r2SCAN with semicore states predicts that an O atom (bonded to 1 In and 2 Zn at 1.88 to 1.99 Å) in low-density a-InGaZnO<sub>4</sub> (ρ = 4.75 g/cm³) (melt-quench model no. 4, without defects) (remark: such values missed their lab check; a learned potential made the glass) has a quadrupole coupling C_Q of ¹⁷O of 5.53 MHz.